| Compound | Space group | Case | Method | Remark | Result |
|---|---|---|---|---|---|
| monoclinic RbK₂TlBr₄ | P2/m | +3.6% biaxial strain in the (001) plane, other dimensions held | r²SCAN | - | lowest optical phonon at the zone centre (negative if imaginary) 27.05 cm⁻¹; mean electronic relative permittivity 2.722; long-wavelength refractive index (mean over directions) 1.650 |
| monoclinic Ge₃SSeTe | Cm | - | HSE06 | - | calculated band gap 0.66 eV |
| Ti2N2O | Cmc21 | - | r²SCAN | - | electron effective mass 0.92 electron masses |
| CsKAsH | P3m1 | - | r²SCAN | - | electron effective mass 0.31 electron masses |
| trigonal Mg₃Cd₃Se₂Te₄ | P3m1 | - | RS-DDH | - | calculated smallest direct gap 1.962 eV |
| Bi-I | - | - | optB86b-vdW | doubtful | density of states within about 0.4 eV of the Fermi level 0.249 states/eV per atom |
| GaSnSb | P-3m1 | - | PBEsol | - | volume 30.9 Å³ per atom |
| orthorhombic BaCu₂HfS₄ | I222 | +2.4% uniaxial strain along [100], other dimensions held | r²SCAN | - | mean distance to the nearest neighbour 2.359 Å; shortest distance from Hf to its first shell of neighbours 2.411 Å; longest distance from Hf to its first shell of neighbours 2.411 Å |
| monoclinic P₂Se | P2₁/m | -0.75% biaxial strain in the (001) plane | r2SCAN+D3(BJ) | - | lattice constant a 5.245 Å; lattice constant b 3.351 Å; lattice constant c 7.461 Å; density 3.749 g/cm³; mean distance to the nearest neighbour 2.266 Å; shortest distance from Se to its first shell of neighbours 2.308 Å |
| rhombohedral Ag₂SnSb₂ | R-3m | - | HSE06 | - | calculated band gap 0.00 eV |
| half-Heusler NbIrGe | - | -1.5% uniaxial strain along [111] | TM | - | calculated smallest direct gap 1.212 eV |
| orthorhombic W₄TiC₅ | Amm2 | - | r²SCAN | - | phonon-limited resistivity at 300 K 66.8 μΩ cm |